- Ti₄WMn₅ in P4/mmm: r²SCAN D(E_F) with spin-orbit interaction 0.60 per eV per atom, atomization energy per atom with SOC 4.32 eV/atom